DFT results

Cs6PbS4 in P63mc, hexagonal was studied in r2SCAN+rVV10, where its formation energy from the elements equals -1.2 eV/atom.
LaVSb3 in Pbcm, orthorhombic was studied in r2SCAN+rVV10, where its formation energy from the elements equals -0.7 eV/atom.